Calculations on the Be_Ga-Fe_Ga complex in wurtzite GaN (charge -1, spin 5/2, about C1 symmetry, nucleus: Ga with 4 N at 1.95 Å, 3.17 Å from the atom with the most spin) with HSE06 (remark: the isotropic part lacks core polarization) yield an A_iso(⁶⁹Ga) of 6.39 MHz and a Ga-69 dipolar hyperfine constant A_dip (A∥ = A_iso + 2A_dip) of 0.94 MHz.